First-principles data

With rev-vdW-DF2, we obtain for the reaction Cu(dmap)* → Cu* + dmap* on Cu(111) (dmap: 1-dimethylamino-2-propoxide) (remark: this method missed its lab check) an activation barrier from the adsorbed reactant of 0.60 eV. With optB88-vdW//rev-vdW-DF2, we obtain for the surface reaction SiCl$_2$N(C(CH$_3$)(NCH(CH$_3$)$_2$))(CH(CH$_3$)$_2$)(ads) → SiClN(C(CH$_3$)(NCH(CH$_3$)$_2$))(CH(CH$_3$)$_2$)(ads) + Cl(ads) on CoSi$_2$(110) with Co/Si termination (remark: the same calculation in rev-vdW-DF2 missed its lab check; the saddle has no imaginary mode on a rigid slab) an activation barrier from the adsorbed reactant of 0.34 eV. Calculations on the reaction AlH2(N(CH3)3)* → AlH(N(CH3)3)* + H* on W(110) with RPBE//rev-vdW-DF2 yield an activation barrier from the adsorbed reactant of 0.11 eV. With optB88-vdW//rev-vdW-DF2, we obtain for the reaction Ta(N(CH3)2)2* → Ta(N(CH3)2)* + N(CH3)2* on N-terminated ε-TaN(10-11) (remark: the same calculation in rev-vdW-DF2 missed its lab check) an activation barrier from the adsorbed reactant of 0.70 eV. With r2SCAN+rVV10//rev-vdW-DF2, we obtain for Ti(cyclo[CCHCHCHCH])Cl$_3$* → TiCl$_3$* + cyclo[CCHCHCHCH]* on Al-terminated Al$_3$Ti(110) (remark: the same calculation in rev-vdW-DF2 missed its lab check) an activation barrier from the adsorbed reactant of 0.70 eV. With optB88-vdW//rev-vdW-DF2, we obtain for loss of the CH$_3$NC(CH$_3$)NCH$_2$ ligand from Ni(CH$_3$NC(CH$_3$)NCH$_2$)* to the Ni(111) surface, leaving Ni* (remark: the same calculation in rev-vdW-DF2 missed its lab check) an activation barrier from the adsorbed reactant of 0.34 eV. With RPBE//rev-vdW-DF2, we obtain for the elementary step CH$_2$NH$_2$* → CHNH$_2$* + H* at the Hf/N-terminated (100) surface of HfN (remark: the program warned about an electronic state) an activation barrier from the adsorbed reactant of 1.50 eV. With r2SCAN+rVV10//rev-vdW-DF2, we obtain for SiI$_3$N(CH$_3$)$_2$* → N(CH$_3$)$_2$* + SiI$_3$* on the Si-terminated TiSi(210) surface (b < c < a) (remark: the same calculation in rev-vdW-DF2 missed its lab check; only an estimate, as no saddle converged; further bonds break past the saddle) an activation barrier from the adsorbed reactant of 0.93 eV and an energy of the transition state relative to the gas-phase reactant of -0.40 eV. Calculations on the dissociation step *CHCHC(O)CHCHCCH → *CHCHC(O)CHCHC + *CH on the (110) facet of Mo with rev-vdW-DF2 (remark: this method missed its lab check) yield an activation barrier from the adsorbed reactant of 0.70 eV. Calculations on CCC* dissociation into C2* and C* on Rh(211) with RPBE//rev-vdW-DF2 yield an activation barrier from the adsorbed reactant of 1.01 eV. With RPBE//rev-vdW-DF2, we obtain for the dissociation of SiH$_2$N(C(CH$_3$)(NCH$_3$))(CH$_3$)* into Me-amd* and SiH$_2$* on Co/Si-terminated CoSi(100) (Me-amd: N,N'-dimethylacetamidinate) an activation barrier from the adsorbed reactant of 0.17 eV. Calculations on the reaction (Cp)* → CHCHCHCHCH* on N/Ti-terminated TiN(100) with RPBE//rev-vdW-DF2 yield an activation barrier from the adsorbed reactant of 2.60 eV.